Compound & Case & Functional & Remark & Initial-state contribution to the O 1s binding energy shift from the average over O atoms in the defect-free film [eV] & Initial-state contribution to the O 1s binding energy shift, referenced to the same atom with no defect present [eV] \\
\hline
a-InGaZnO4 at a low density of 5.24 g/cm³ & O atom (bonded to 2 Ga and 1 Zn; 3.98 Å from the defect) at an O vacancy (charge 0; the missing O was bonded to 1 In, 1 Ga and 2 Zn; nearest metals Ga at 1.5 Å, In at 1.9 Å, Zn at 2.4 Å, Zn at 2.5 Å and Zn at 3.6 Å) & DFT-r2SCAN & not checked against measurements; a learned potential made the glass; with the core hole its sign may differ & 0.03 & -0.03 \\